{"compound": "TaFe₄Zn", "space_group": "No. 216", "system": "neutral interstitial N (Nᵢ), 24-atom cell, from the pure elements", "method": "OFR2", "remark": "doubtful: it includes the strain energy of another functional's geometry", "E_form [eV]": 0.40}
{"compound": "Sr2Au3Ga", "space_group": "Pmm2", "system": "neutral Au vacancy (next to 3 Au), 24-atom cell, from the pure elements", "method": "DFT (PBEsol)", "E_form [eV]": 1.09}
{"compound": "V₅RuGa₂", "space_group": "No. 115", "system": "neutral Ga-on-vanadium antisite (Ga_V) (site 1 of 2), 32-atom cell, from the pure elements", "method": "DFT (PBEsol)", "E_form [eV]": 0.31}
{"compound": "Cs₂TcBr₄I₂", "space_group": "No. 139", "system": "neutral Tc-site vacancy (VTc), 36-atom cell, from the pure elements", "method": "PET-OMAD-S (machine-learned potential)", "E_form [eV]": 2.32}